We ran DD-PBE0 on HSE06 geometries on the C–Ga complex (Cᵢ–Ga_Si) in Si (charge 0, spin 1/2, about C2v symmetry, nucleus: Si with 4 Si at 2.33 to 2.36 Å, 3.23 Å from the atom with the most spin, mean of 4 alike) and found that its net unpaired spin inside the atomic Voronoi polyhedron is 0.034 electrons.